Q: What does DFT-PBEsol give for neutral F_i in rutile SnO2 (P4_2/mnm) (in the tin-rich limit, using a cell of 24 atoms)?
A: The defect formation energy is 1.17 eV.